Calculated properties

According to r²SCAN, Au1 Ga1 Sc2 in P4/mmm, tetragonal has a Sc 3d PDOS at EF (states/eV/Sc atom) of 0.69, an Au 5d PDOS at EF (states/eV/Au atom) of 0.10, a Ga 4s PDOS at EF (states/eV/Ga atom) of 0.030 and a Ga 4p PDOS at EF (states/eV/Ga atom) of 0.27.
At the r²SCAN+rVV10 level, Sn3Bi3Sb in P-1 shows a plasma frequency of 7.39 eV, an RMS Fermi velocity of 11.5 ×10⁵ m/s, a ρ·λ of 11.0 ×10⁻¹⁶ Ω m², a smallest principal plasma frequency of 6.55 eV, a highest plasma frequency ωp in any direction of 8.08 eV and a ρλ product along the best axis of 9.57 ×10⁻¹⁶ Ω m².